Simulation summary

crystal	system	functional	remark	result
reaction Al(CH3)2Cl* → Al(CH3)Cl* + CH3* on Al-terminated RuAl(100) precovered with 2.5 (EtCp) per nm²	1.61 nm² of surface per periodic cell	harmonic transition-state theory on RPBE//rev-vdW-DF2	the barrier may be too high, as the path starts above the reactants' lowest state; the saddle has no imaginary mode on a rigid slab; the layer rearranges into a higher form than its reference, and a lower one may exist; the search may have missed a lower arrangement of the layer; may be too fast, as any rise to the separated fragments isn't counted; the reactant is unbound in this method, so this means little	log10 of the forward rate constant in s⁻¹ at 200 °C 1.2; log10 of the forward rate constant in s⁻¹ at 300 °C 3.2; log10 of the forward rate constant in s⁻¹ at 400 °C 4.6
distorted form of the adsorbate-free c-TaN(100) surface	surface N atom (bonded to 5 Ta, and to Si of the adsorbate; 0.6 Å below the adsorbate-free surface's top heavy atom) beside intact adsorbed Si2H6, coverage = 0.65/nm2	RPBE ΔSCF on r²SCAN+rVV10 geometries	its lab check passed, but had no case like this; the thin slab distorts; the surface is metastable, as it has a lower form; the slab is probably too thin, so it may be 0.4 eV off; at best metastable, as a reacted form is lower	N 1s binding energy (referenced to the Fermi level, calibrated to one measured line) 397.92 eV; N 1s chemical shift referenced to the substrate's own N 1s line -0.53 eV